crystal, symmetry, functional, compression modulus [GPa], experiment
iridium triarsenide (IrAs3), "Im-3, no. 204", r2SCANh, 151, bulk modulus = 150 GPa (skutterudite)